tungsten thermal ALD on the W(110) surface by alternating W(CH3)6 and H2O pulses, doses: 10 Pa for 2 s then 100 Pa for 10 s, with 5 s purges
functional: a mean-field microkinetic model on rev-vdW-DF2 (worse than guessing on published processes)
remark: this model missed its lab check; the model has no sink for the precursor's carbon, so any that stays limits growth; saturation is unsure, as dense layers rebuild the surface; no growth of W, with solid C favoured; that may be false, as this functional puts deposition too far uphill
net number of W atoms deposited per unit area per cycle at 100 °C: 0.00 atoms/nm²
net number of W atoms deposited per unit area per cycle at 200 °C: 0.00 atoms/nm²